TaPt3S4Se4 (space group P3m1), Br substituting for S (site 4 of 4), 1 in 12; HSE06+D3(BJ); DOS within ~0.4 eV of E_F: 0.155 states/eV per atom
trigonal PuH3 (space group No. 164), yttrium on the plutonium site (Y(Pu)), 1 in 12; EV93; DOS within ~0.4 eV of E_F: 0.685 states/eV per atom; degree of spin polarisation around E_F: 9.76 %; net spin magnetization integrated over the cell: 5.057 μ_B; maximum spin magnetic moment on a single atom: 4.885 μ_B
SrLaAuIn (space group F-43m); r2SCAN+SOC; DOS within ~0.4 eV of E_F: 0.633 states/eV per atom
cubic ZnAgCr4S8 (space group No. 216), vanadium on the chromium site, 25% V; DFT-PBEsol; DOS within ~0.4 eV of E_F: 0.413 states/eV per atom; degree of spin polarisation around E_F: 88.33 %; net spin magnetization integrated over the cell: 9.988 μ_B; maximum spin magnetic moment on a single atom: 2.686 μ_B
tetragonal SnHf2Sb3 (space group No. 115); hybrid DFT (HSE06); DOS within ~0.4 eV of E_F: 0.297 states/eV per atom
SrPdGa2Si (space group C2); MS-PBEl; DOS within ~0.4 eV of E_F: 0.335 states/eV per atom
tetragonal Ga2ZnMn (space group No. 123), mercury on the zinc site (Hg(Zn)), 1 in 8; mBEEF; DOS within ~0.4 eV of E_F: 0.268 states/eV per atom; net spin magnetization integrated over the cell: 0.005 μ_B; maximum spin magnetic moment on a single atom: 3.709 μ_B
cubic GaRh7 (space group No. 225); hybrid DFT (HSE06); DOS within ~0.4 eV of E_F: 0.661 states/eV per atom
gamma-AlTi, magnesium on the aluminum site (Mg(Al)), 25% Mg; OFR2; DOS within ~0.4 eV of E_F: 0.933 states/eV per atom
tetragonal Y2La9Ca (space group No. 123); WC; DOS within ~0.4 eV of E_F: 1.551 states/eV per atom
monoclinic In6Se3S2 (space group No. 12); DFT (LDA); DOS within ~0.4 eV of E_F: 0.232 states/eV per atom
monoclinic MoW2TaSe8 (space group No. 8); rVV10; DOS within ~0.4 eV of E_F: 0.310 states/eV per atom